| formula | symmetry | case | theory | remark | surface formation energy [J/m2] |
|---|---|---|---|---|---|
| La$_4$In (0 0 1) | I4/m | - | r2SCAN meta-GGA | - | 0.8 |
| Sc$_6$Au$_5$Cd (1 0 0) | Cmmm | - | r2SCAN meta-GGA | - | 1.2 |
| Hf$_7$ZrO$_{16}$ (0 1 -1) | P1 | - | r2SCAN meta-GGA | may be polar | 1.6 |
| Dy$_4$NiTl (3 3 1) | F-43m | ISPIN = 1 | r2SCAN meta-GGA | - | 1.1 |
| HfNb$_6$Mo$_2$ (1 1 -2) | C2/m | - | r2SCAN meta-GGA | - | 2.5 |
| barite (barium sulfate) | - | (1 1 0) face | r2SCAN meta-GGA | - | 0.5 |
| TlCr3S5 | C2/m | (100) surface | r2SCAN meta-GGA | - | 0.5 |
| cubic GeTe | Fm-3m | (311) surface | r2SCAN+rVV10 | - | 0.4 |
| CdV2O4 | Fd-3m | (111) surface | r2SCAN meta-GGA | - | 1.4 |
| GdCo$_2$Ni$_2$B (0 1 0) | Cmm2 | - | r2SCAN meta-GGA | - | 2.1 |
| Ba$_3$SrSb$_2$O$_9$ (1 -2 0) | P-1 | - | r2SCAN meta-GGA | - | 1.0 |
| Ca(SH)$_2$ (calcium hydrosulfide) | Pnnm | (1 1 0) face | r2SCAN meta-GGA | - | 0.3 |